Simulation summary

Fe substituting for Pt in Y2PtAg (space group P4/mmm) (1 in 8) was studied in DFT (r2SCAN) (remark: doubtful), where its electronic DOS in a window of about ±0.4 eV centered on the Fermi energy equals 0.700 states/eV per atom, its net spin magnetic moment per cell equals 1.584 Bohr magnetons and its largest local magnetic moment (spin contribution) equals 2.549 Bohr magnetons.

Within HSE06+D3(BJ), an isolated sheet of GeSeTe (space group Pmm2) (5 layers) is found to have a computed bandgap energy of 0.0 eV.

A neutral palladium-on-aluminum antisite (Pd_Al) in intermetallic BaPd2Al (space group R-3m) (52-atom cell) was studied in r²SCAN+rVV10, where its electronic DOS in a window of about ±0.4 eV centered on the Fermi energy equals 0.428 states/eV per atom.

Sr4As3PF4 (space group Cm) was studied in PET-MAD-S 1.6 (machine-learned potential), where its formation enthalpy equals -2.6 eV/atom.

Within DFT (PBEsol), neutral oxygen at an interstitial site (O_i) in ordered In0.5Al0.5Se (space group R3m) (28-atom cell, from the pure elements) is found to have a formation energy E_f of -2.4 eV.

Experiment gives CuAlTe2 (I-42d) a band gap of 2.06 eV (approximate). Within hybrid DFT (HSE06), chalcopyrite copper aluminium ditelluride is found to have a computed largest energy gap near the Fermi level of 2.281 eV and a computed HOMO-LUMO gap of 2.281 eV.

Within DFT (r2SCAN), intermetallic CoCuInBi (space group Pmc21) (remark: doubtful: it includes the strain energy of another functional's geometry) is found to have a formation enthalpy of 0.3 eV/atom.

Within DFT (PBEsol), Na substituting for Mg in Mg2Pb5Se7 (space group P-1) (1 in 4) is found to have an energy of substitution of 0.7 eV.

Oxygen substituting for carbon (O_C) in TiTaC2 (titanium tantalum carbide) (space group I41/amd) (1 in 16) was studied in SevenNet-0 (machine-learned potential), where its energy of substitution equals -3.0 eV.

Within vdW-DF3-opt2, K3Ag3Sb2 (potassium silver antimonide) (space group R-3m) is found to have a Voigt–Reuss–Hill shear modulus of 11.58 GPa, a Young's modulus (Voigt–Reuss–Hill average) of 29.74 GPa, a C11 of 40.83 GPa, a C12 of 13.65 GPa, a C13 of 13.83 GPa and a C33 of 42.66 GPa.

The (100) facet of Ac4CoCl5 (actinium cobalt chloride) (space group Immm) (6.0 Å film) was studied in SevenNet-l3i5 (machine-learned potential), where its E_surf equals 0.3 J m-2.

Within r²SCAN+rVV10, Li substituting for Ti in tetragonal SrTiO3 (space group I4/mcm) (1 in 8) (remark: doubtful: the moment doesn't fit the electron count, so bands are partly filled on this k-mesh) is found to have a net spin magnetic moment per cell of 2.836 Bohr magnetons and a largest local magnetic moment (spin contribution) of 0.291 Bohr magnetons.

Within hybrid DFT (HSE06), a film with its surfaces parallel to the (001) planes of germanium(IV) oxide (about 10 Å thick, with Te for the outermost O) is found to have an electronic DOS in a window of about ±0.2 eV centered on the Fermi energy of 0.090 states/eV per atom.

Within r²SCAN+SOC, the (001) facet of TlCO2H (space group Pnna) (11.7 Å film) is found to have an EA of 3.3 eV.

Within hybrid DFT (HSE06), the (001) surface of HfTi4N4 (space group I4/m) (8.4 Å film) is found to have a computed bandgap energy of 0.0 eV.

ordered Ag2Al0.5Ga0.5 (space group P321) was studied in r²SCAN+rVV10, where its formation enthalpy equals 0.0 eV/atom.